Formula	Space group	System	Method	Remark	Result
Na2UO2(P2O7)	Pna2_1, No. 33	N_O defect, site 4a at 0.04 0.53 0.78	r2SCAN with HSE06 band edges	-	number of unpaired electrons per defect of charge +1 0.00; number of unpaired electrons per defect of charge 0 1; number of unpaired electrons per defect of charge -1 0.00
calcium indium arsenide (Ca3In2As4)	Pnnm, No. 58	V_In defect	r2SCAN+rVV10 with HSE06 band edges	further charges may be stable	number of unpaired electrons per defect of charge +1 0.00; number of unpaired electrons per defect of charge -1 0.00; number of unpaired electrons per defect of charge -2 1; number of unpaired electrons per defect of charge -3 0.00
vanadium oxide (V2O5)	Cc, No. 9	Li_i defect	r2SCAN with HSE06 band edges	further charges may be stable	number of unpaired electrons per defect of charge +1 0.00; number of unpaired electrons per defect of charge 0 1
Nb2OF8	P2/c, No. 13	V_F defect, site 4g at 0.46 0.1 0.08	r2SCAN+rVV10 with HSE06 band edges	-	number of unpaired electrons per defect of charge +1 0.00; number of unpaired electrons per defect of charge 0 1
cadmium sulfide (CdS)	P6_3mc, No. 186	Li_Cd defect, site 2b at 1/3 2/3 0.83	r2SCAN+rVV10 with HSE06 band edges	-	number of unpaired electrons per defect of charge +1 0.00; number of unpaired electrons per defect of charge 0 1; number of unpaired electrons per defect of charge -1 0.00
barium cadmium tantalum oxide (Ba3CdTa2O9)	P-3m1, No. 164	W_Ta defect	r2SCAN with HSE06 band edges	further charges may be stable	number of unpaired electrons per defect of charge +1 0.00; number of unpaired electrons per defect of charge 0 1; number of unpaired electrons per defect of charge -1 2; number of unpaired electrons per defect of charge -2 3
Ba2Si5N8	Pmn21	interstitial N	r2SCAN with HSE06 band edges	-	number of unpaired electrons per defect of charge +1 0.00; number of unpaired electrons per defect of charge 0 1; number of unpaired electrons per defect of charge -1 0.00; number of unpaired electrons per defect of charge -3 0.00
Cu2ZnSiSe4	Pmn2_1, No. 31	V_Si defect	r2SCAN with HSE06 band edges	-	number of unpaired electrons per defect of charge -1 3; number of unpaired electrons per defect of charge -2 2; number of unpaired electrons per defect of charge -3 1
Ba3Si4P6	P21/m	Si vacancy, site 2e at 0.83 0.25 0.3	r2SCAN with HSE06 band edges	-	number of unpaired electrons per defect of charge +3 1; number of unpaired electrons per defect of charge +2 0.00; number of unpaired electrons per defect of charge +1 1; number of unpaired electrons per defect of charge 0 0.00
Rb2YScTe4	P2/m	Sc vacancy	r2SCAN+rVV10 with HSE06 band edges	further charges may be stable	number of unpaired electrons per defect of charge +1 0.00; number of unpaired electrons per defect of charge -2 1; number of unpaired electrons per defect of charge -3 0.00
Ag2BiSbSe4	Imma	Te on Sb's site	r2SCAN with HSE06 band edges	further charges may be stable	number of unpaired electrons per defect of charge +1 0.00; number of unpaired electrons per defect of charge 0 1
alpha-quartz SiO2	-	Li_i defect	r2SCAN with HSE06 band edges	further charges may be stable	number of unpaired electrons per defect of charge +1 0.00; number of unpaired electrons per defect of charge 0 1
pyrochlore La2Hf2O7	-	Mg_La defect	r2SCAN with HSE06 band edges	-	number of unpaired electrons per defect of charge +1 0.00; number of unpaired electrons per defect of charge 0 1; number of unpaired electrons per defect of charge -1 0.00
B3 MgS	-	F_S defect	r2SCAN with HSE06 band edges	-	number of unpaired electrons per defect of charge +1 0.00; number of unpaired electrons per defect of charge 0 1; number of unpaired electrons per defect of charge -1 0.00
Pb6B10O21	P-1, No. 2	Cl_O defect, site 2i at 0.45 0.78 0.47	r2SCAN with HSE06 band edges	further charges may be stable	number of unpaired electrons per defect of charge +1 0.00; number of unpaired electrons per defect of charge 0 1; number of unpaired electrons per defect of charge -1 0.00
anatase TiO2	I4_1/amd, No. 141	Ru_i defect	r2SCAN with HSE06 band edges	further charges may be stable	number of unpaired electrons per defect of charge +4 2; number of unpaired electrons per defect of charge +3 1; number of unpaired electrons per defect of charge +2 0.00; number of unpaired electrons per defect of charge 0 0.00
C8H14ClGaN6S2	P-1, No. 2	V_H defect, site 2i at 0.22 0.23 0.76	r2SCAN+rVV10 with HSE06 band edges	-	number of unpaired electrons per defect of charge +1 0.00; number of unpaired electrons per defect of charge 0 1; number of unpaired electrons per defect of charge -1 0.00
yttrium scandium oxide (YScO3)	Pnma, No. 62	Mn_Sc defect	r2SCAN with HSE06 band edges	further charges may be stable	number of unpaired electrons per defect of charge +1 3; number of unpaired electrons per defect of charge 0 4; number of unpaired electrons per defect of charge -1 5
Li2O	Fm-3m	interstitial O	r2SCAN with HSE06 band edges	-	number of unpaired electrons per defect of charge +1 1; number of unpaired electrons per defect of charge 0 0.00; number of unpaired electrons per defect of charge -1 1; number of unpaired electrons per defect of charge -2 0.00
monoclinic ZrO2	P21/c	B on O's site, site 4e at 0.43 0.17 0.66	r2SCAN with HSE06 band edges	further charges may be stable	number of unpaired electrons per defect of charge +3 0.00; number of unpaired electrons per defect of charge +1 0.00; number of unpaired electrons per defect of charge 0 1; number of unpaired electrons per defect of charge -1 0.00; number of unpaired electrons per defect of charge -3 0.00
Ba2SeS	R-3m, No. 166	Ba_i defect	r2SCAN+rVV10 with HSE06 band edges	further charges may be stable	number of unpaired electrons per defect of charge +2 0.00; number of unpaired electrons per defect of charge +1 1
Mg2OSe	Pmmn, No. 59	Se_O defect	r2SCAN with HSE06 band edges	-	number of unpaired electrons per defect of charge +1 1; number of unpaired electrons per defect of charge 0 0.00
wolframite-type MgWO4	P2/c, No. 13	V_Mg defect	r2SCAN with HSE06 band edges	further charges may be stable	number of unpaired electrons per defect of charge +4 0.00; number of unpaired electrons per defect of charge +3 1; number of unpaired electrons per defect of charge +2 2; number of unpaired electrons per defect of charge -1 1; number of unpaired electrons per defect of charge -2 0.00
zinc tin selenide (Zn2SnSe4)	I-4, No. 82	Al_Sn defect	r2SCAN+rVV10 with HSE06 band edges	further charges may be stable	number of unpaired electrons per defect of charge 0 1; number of unpaired electrons per defect of charge -1 0.00